Calculated properties

Formula  Space group  Case  Functional  Surface energy γ [J/m^2]
Mn2Co3Al  Cmmm  (010) surface plane  RPBE  2.09
Hg2SiS4  I-4  (001) surface plane  r²SCAN+rVV10  0.42
Hf3Zr2Ge3  P63/mcm  (0001) surface plane  r2SCAN  1.78
BaSrSb3  Pnna  (001) surface  r²SCAN+rVV10  0.58
Cs2GeSe3  C2/m  (010) surface plane  r²SCAN+rVV10  0.22
Ca4MgCu  F-43m  (100) surface  r2SCAN  0.63
La4PtO8  C2/m  (111) surface plane  r²SCAN+U+rVV10  1.06
Zn3O(SO4)2  P21/m  (001) surface plane  r2SCAN  0.58